pristine Mo(110) compared with an amorphous Si₃N₄ surface carrying 4.3 NH₂ and 4.3 NH groups per nm², initial uptake of bis(ethylbenzene)molybdenum after the inhibitor bis(dimethylamino)dimethylsilane (100 Pa; a layer with a one-molecule gap in each cell wherever it stays), precursor gas at 10 Pa | transition-state theory on optB88-vdW//r²SCAN+rVV10 (no better than guessing on published processes) (remark: r2SCAN+rVV10 missed its lab check on sticking probabilities; first steps on ideal surfaces, not a film's selectivity; one patch of a glass that a learned potential made; the slab has a lower form; this approach missed its lab check on selectivity; uptake on Mo(110) may be too high; uptake on Si3N4 is rough) | log10 of the uptake rate on Mo(110) over that on Si3N4 (150 °C): 14.7 | log10 of the uptake rate on Mo(110) over that on Si3N4 (250 °C): 13.2 | log10 of the uptake rate on Mo(110) over that on Si3N4 (350 °C): 12.2